Calculated properties

crystal & system & functional & remark & reaction energy of the ligand uptake step [eV] \\
\hline
fivefold site of GaF$_3$(01$\bar{1}$2) & reaction GaI* + F* + SiI4(g) → GaI2* + SiFI3(g) at a top Ga atom (originally bonded to 5 F), 2.01 nm² surface cell & r²SCAN+rVV10 & not checked against measurements; a state may be metastable & -0.46 \\
MgF$_2$ (110) surface & reaction MgH* + F* + SiH4(g) → MgH2* + SiH3F(g) at a top Mg atom (originally bonded to 5 F), 1.58 nm² surface cell & rev-vdW-DF2//r²SCAN+rVV10 & not checked against measurements; a state may be metastable & 1.38 \\
a-AlF$_3$ & reaction Al(acac)2* + F* + Hacac(g) → Al(acac)3* + HF(g) at a top Al atom (originally bonded to 5 F), 1.39 nm² surface cell & r²SCAN+rVV10 & not checked against measurements; a state may be metastable; crowded by its periodic images; one site of one small amorphous model & 0.77 \\
clean (10$\bar{1}$0) facet of wurtzite-structure ZnO & reaction ZnCl2(CH3CN)* + CH3CN(g) → ZnCl2(CH3CN)2* at a top Zn atom (originally bonded to 3 O), 1.34 nm² surface cell & HSE06-D3(BJ)//r²SCAN+rVV10 & not checked against measurements; a state may be metastable & -0.47 \\
CuCl$_2$ (001) surface & reaction Cu* + N2H4(g) → Cu(N2H4)* at a top Cu atom (originally bonded to 4 Cl), 1.67 nm² surface cell & HSE06-D3(BJ)//r²SCAN+rVV10 & not checked against measurements; a lower magnetic state may exist; a state may be metastable; its electronic state is in doubt & -0.29 \\
m-HfO$_2$($\bar{1}$11) fluorinated to 18.3 F per nm² & reaction Hf(hfac)2* + F* + Hhfac(g) → Hf(hfac)3* + HF(g) at a top Hf atom (originally bonded to already come out onto the surface, 6.3 Å from its site, and has 6 F), 1.31 nm² supercell with the surface rebuilt & rev-vdW-DF2//r²SCAN+rVV10 & not checked against measurements; crowded by its periodic images; the surface has many rebuilt forms, and lower ones may exist; the surface is metastable, as it has a lower form & 0.60 \\
CdF$_2$ (111) surface & reaction Cd(CH3)* + F* + Al(CH3)3(g) → Cd(CH3)2* + AlF(CH3)2(g) at a top Cd atom (originally bonded to 7 F), 1.50 nm² surface cell & r²SCAN+rVV10 & not checked against measurements; a state may be metastable & 0.81 \\
(110) face of rutile SnO$_2$ without adsorbates & reaction Sn(OCH3)3* + CH3OH(g) → Sn(OCH3)4* + H* (on O) at a top Sn atom (originally bonded to 5 O), 1.29 nm² surface cell & HSE06-D3(BJ)//r²SCAN+rVV10 & not checked against measurements; a state may be metastable; sensitive to the slab's thickness & -0.99 \\
non-crystalline HfO$_2$ with 6.7 F atoms per square nanometre & reaction HfBr2* + F* + SiBr4(g) → HfBr3* + SiFBr3(g) at a top Hf atom (originally bonded to 5 F and 1 O), 1.19 nm² surface cell & ωB97M-V//r²SCAN+rVV10 & not checked against measurements; a state may be metastable; one patch of a glass that a learned potential made; the surface is metastable, as it has a lower form & -0.29 \\
NiCl$_2$ (10$\bar{1}$4) surface & reaction Ni(CNCH3)* + CNCH3(g) → Ni(CNCH3)2* at a top Ni atom (originally bonded to 5 Cl), 1.44 nm² surface cell & rev-vdW-DF2//r²SCAN+rVV10 & not checked against measurements & -0.72 \\
BaF$_2$ (111) surface & reaction Ba* + F* + Al(CH3)3(g) → Ba(CH3)* + AlF(CH3)2(g) at a top Ba atom (originally bonded to 7 F), 1.48 nm² surface cell & ωB97M-V//r²SCAN+rVV10 & not checked against measurements & 0.99 \\
β-ZrF$_4$(100) surface & reaction Zr(NMe2)* + F* + HNMe2(g) → Zr(NMe2)2* + HF(g) at a top Zr atom (originally bonded to 6 F), 1.54 nm² surface cell & HSE06-D3(BJ)//r²SCAN+rVV10 & not checked against measurements; a state may be metastable & 1.09 \\
(0001) surface of fluorinated α-Al$_2$O$_3$, 15.3 F atoms/nm² & reaction Al(CH3)2* + F* + Al(CH3)3(g) → Al(CH3)3* + AlF(CH3)2(g) at a top Al atom (originally bonded to 3 O and 3 F), 1.37 nm² surface cell & HSE06-D3(BJ)//r²SCAN+rVV10 & not checked against measurements & 1.53 \\
fluorinated In$_2$O$_3$(111) surface of the bixbyite phase at a F coverage of 3.4 nm⁻² & reaction InCl2* + F* + HCl(g) → InCl3* + HF(g) at a top In atom (originally bonded to 3 O and 3 F), 1.78 nm² surface cell & ωB97M-V//r²SCAN+rVV10 & not checked against measurements; a state may be metastable & -0.33 \\
a-HfF$_4$ & reaction Hf* + F* + HCl(g) → HfCl* + HF(g) at a top Hf atom (originally bonded to 6 F), 1.39 nm² surface cell & rev-vdW-DF2//r²SCAN+rVV10 & not checked against measurements; one site of one small amorphous model & 0.21 \\
YF$_3$ (010) surface & reaction Y(NMe2)2* + F* + HNMe2(g) → Y(NMe2)3* + HF(g) at a top Y atom (originally bonded to 8 F), 1.66 nm² surface cell & rev-vdW-DF2//r²SCAN+rVV10 & not checked against measurements; a state may be metastable & 3.29 \\
SnF$_4$ (001) surface & reaction Sn* + F* + HI(g) → SnI* + HF(g) at a top Sn atom (originally bonded to 6 F), 1.65 nm² surface cell & rev-vdW-DF2//r²SCAN+rVV10 & not checked against measurements & -0.69 \\
β-ZrF$_4$($\bar{1}$11) surface & reaction Zr(acac)* + F* + Hacac(g) → Zr(acac)2* + HF(g) at a top Zr atom (originally bonded to 6 F), 1.80 nm² surface cell & ωB97M-V//r²SCAN+rVV10 & not checked against measurements & -0.02 \\
amorphous SiO$_2$ bearing 1.4 free OH groups per nm² & reaction Si* + CH3OH(g) → Si(OCH3)* + H* (on O) at a top Si atom (originally bonded to 4 O), 1.45 nm² surface cell & RPBE//r²SCAN+rVV10 & not checked against measurements; one patch of a glass that a learned potential made; the site is in a strained three-membered ring; the surface is metastable, as it has a lower form & -0.93 \\
ScF3(100) at its fivefold site & reaction Sc* + F* + HBr(g) → ScBr* + HF(g) at a top Sc atom (originally bonded to 5 F), 1.62 nm² cell & RPBE//r²SCAN+rVV10 & not checked against measurements & 0.28 \\
fluorinated β-Ga2O3(010), with 11.6 F per nm² & reaction Ga* + CH3CN(g) → Ga(CH3CN)* at a top Ga atom (originally bonded to 3 F and 2 O), 1.37 nm² cell & r²SCAN+rVV10 & not checked against measurements; the surface is metastable, as it has a lower form & -1.55 \\
LaCl3(10-10) & reaction La* + PMe3(g) → La(PMe3)* at a top La atom (originally bonded to 8 Cl), 1.96 nm² cell & ωB97M-V//r²SCAN+rVV10 & not checked against measurements & -1.35 \\
a-HfOF$_2$ & reaction Hf* + F* + CH4(g) → Hf(CH3)* + HF(g) at a top Hf atom (originally bonded to 6 F), 1.39 nm² surface cell & rev-vdW-DF2//r²SCAN+rVV10 & not checked against measurements; one site of one small amorphous model & 2.35 \\
fluorinated anatase TiO2(101), with 10.3 F per nm² & reaction Ti* + F* + SiCl4(g) → TiCl* + SiFCl3(g) at a top Ti atom (originally bonded to 4 O and 2 F), 1.16 nm² cell & ωB97M-V//r²SCAN+rVV10 & not checked against measurements & -0.28 \\